A (001) slab of orthorhombic ScZnIn$_{2}$ (Cmcm) (12.4 Å film) was studied in r2SCAN+rVV10, where its surface formation energy equals 1.08 J/m².